According to PBEsol on rescaled r²SCAN geometries, vacancy-trapped oxygen in rhenium (P63/mmc) (O next to 3 Re, including the vacancy's formation, O taken from O2 gas) (remark: not checked against measurements) has a heat of solution without zero-point correction of 1.29 eV and a solution energy including r2SCAN zero-point energy of 1.33 eV. According to PBEsol on r²SCAN+rVV10 geometries, a shorted capacitor of polar (Pca21) Hf0.5Zr0.5O2 (001) between Ta-ended TaN(111) electrodes (8 cation planes thick, ordered alloy, rock-salt TaN strained to fit the film, abrupt single-domain model, polarization counted from cubic fluorite, with 1/2 N added for each outermost cation at its top interface) (remark: not checked against measurements; an electrode reconstructed) has a change in mean electron barrier of both interfaces on polarization reversal (Pup − P_down) of -0.39 eV and a Eup − E_down per unit area of 0.53 J/m^2. According to RPBE on r²SCAN geometries, Au dissolved in molybdenum monocarbide (P-6m2) (rich limits set by the pure elements or spontaneous vacancies, ignoring other compounds) (remark: the same calculation in r2SCAN missed its lab check; this route is in doubt) has a Q (V_C mechanism, equilibrium, Mo-rich, from the most stable site) of 6.70 eV and an equilibrium activation energy for diffusion by the C vacancy mechanism, relative to its most stable site (C-rich limit) of 7.80 eV. According to TASK, V_O + H near the interface of a-HfO2 on a-SiO2 (2.7 Å into the amorphous HfO2 from interface 1) (remark: one site in one model; a metastable level in HSE06; the glass itself may hold the carrier; the passivant doesn't stay bonded at the defect; the same calculation in HSE06 missed its lab check) has a (+2/+1) charge transition level above the a-HfO2 VBM of 0.66 eV. At the r²SCAN+rVV10 level, EtSH adsorbed on β-Si3N4(0001) with 6.0 Si-H and 6.0 NH per nm² (coverage 0.67 per nm², intact) shows an E_def,surf of 0.01 eV, a deformation energy of the adsorbate of 0.01 eV, an E_int between the deformed adsorbate and surface of -0.47 eV and a nonlocal correlation contribution to the adsorption energy (dispersion) of -0.23 eV. At the r²SCAN level, an In atom (with a share of the trapped electrons; neighbours O at 2.13, 2.21, 2.41 and 2.52 Å; nearest metal In at 2.87 Å; 5.37 Å from the defect) at interstitial H (charge -1; as a hydroxyl; nearest metals Ga at 2.3 Å, Zn at 2.6 Å, In at 2.7 Å, Ga at 2.7 Å and Ga at 3.0 Å) in amorphous 3:2:1 indium-gallium-zinc oxide (remark: such values missed their lab check, which had only other elements; a learned potential made the glass; it may ionize in a larger cell; metals trap two of the electrons, and in HSE06 such forms are almost never as stable as charge +1; the sign means little, as η is near 1) shows a C_Q (e²qQ/h) of ¹¹⁵In of -231 MHz and a quadrupolar asymmetry parameter ηQ of 0.99. According to rev-vdW-DF2 with HSE06 band edges, As_i in 4H-silicon carbide (P63mc) (with the pure elements as reservoirs) (remark: a lower state may be missing; the guest may have taken a host atom's site; not checked against measurements) has a defect formation energy at mid-gap of 9.49 eV and a favoured charge state with the Fermi energy at the middle of the band gap of 1 e. At the r²SCAN+rVV10 level, In2Se2Te monolayer, α-In2Se3 structure, selenium-indium-selenium-indium-tellurium from the bottom (relaxed from a polar start, fourfold metal below and sixfold above) (remark: not checked against measurements; rough, as the gap is nearly or fully closed; another form is lower than the polar one) shows a valence band maximum at the Γ point with respect to the top-surface vacuum level of -5.560 eV and a Γ-point CB edge position vs. top vacuum level of -5.421 eV.